Simulation summary

monoclinic C3 Ta2 V2 [C2/m], He_i by r²SCAN => Eb of one added He atom -3.26 eV, volume change on inserting one He atom 5.4 Å^3, change in total magnetization of the cell upon insertion of one He atom 0.00 μB
luzonite-type In0.75Ga0.25As [P-43m], He_i by r2SCAN+rVV10 => Eb of one added He atom -0.56 eV, volume change on inserting one He atom 3.3 Å^3, change in total magnetization of the cell upon insertion of one He atom 0.00 μB
orthorhombic Au2 O3 [Fdd2], He_i by r²SCAN (remark: in a cell of 20 atoms) => Eb of one added He atom -0.99 eV, volume change on inserting one He atom 6.8 Å^3
rhombohedral Hf1 N4 Sc4 [R-3m], He_i by r²SCAN => Eb of one added He atom -1.93 eV, volume change on inserting one He atom 3.6 Å^3, change in total magnetization of the cell upon insertion of one He atom 0.00 μB
pyrochlore Lu2V2O7 [Fd-3m], He_i by r²SCAN => Eb of one added He atom -1.39 eV, volume change on inserting one He atom 5.0 Å^3, change in total magnetization of the cell upon insertion of one He atom 0.00 μB
hexagonal P7 Ru12 Th2 [P-6], He_i by r²SCAN (remark: in a cell of 42 atoms) => Eb of one added He atom -3.23 eV, volume change on inserting one He atom 5.3 Å^3
Ti3MoC3 [Cmcm], interstitial He by r²SCAN => Eb of one added He atom -3.02 eV, volume change on inserting one He atom 4.4 Å^3, change in total magnetization of the cell upon insertion of one He atom 0.00 μB
VS [P63/mmc], interstitial He by r²SCAN => Eb of one added He atom -2.39 eV, volume change on inserting one He atom 9.2 Å^3, change in total magnetization of the cell upon insertion of one He atom 0.00 μB
Ni5Pt7 [C2/m], interstitial He by r²SCAN => Eb of one added He atom -3.54 eV, volume change on inserting one He atom 8.8 Å^3, change in total magnetization of the cell upon insertion of one He atom 0.87 μB
orthorhombic As1 Ir1 Zr1 [Pnma], He_i by r²SCAN => Eb of one added He atom -3.43 eV, volume change on inserting one He atom 6.8 Å^3, change in total magnetization of the cell upon insertion of one He atom 0.00 μB
monoclinic Al3 Co1 [C2/m], He_i by r²SCAN => Eb of one added He atom -1.93 eV, volume change on inserting one He atom 4.2 Å^3, change in total magnetization of the cell upon insertion of one He atom 0.00 μB
Sc5Si3 [P63/mcm], interstitial He by r²SCAN => Eb of one added He atom -1.45 eV, volume change on inserting one He atom 5.3 Å^3, change in total magnetization of the cell upon insertion of one He atom 0.00 μB